Computed values

[HSE06] theta-Al2O3 (C2/m, No. 12), complex formed by an O monovacancy and a Si-on-Al substitution (V_O–Si_Al), charge 0, spin 1/2, on the Al site with 4 O at a mean 1.77 Å and the O site with 3 Al at a mean 1.79 Å, about C1 symmetry: net spin on all the Al atoms = 0.54 electrons, net spin on all the O atoms = 0.31 electrons, net spin on all the Si atoms = 0.15 electrons
[PBEsol on HSE06 geometries] wurtzite AlN (P63mc), Mg on Al's site next to a vacancy of N, charge +1, spin 1/2, about Cs symmetry: net spin on all the Al atoms = 0.56 electrons, net spin on all the Mg atoms = 0.14 electrons, net spin on all the N atoms = 0.29 electrons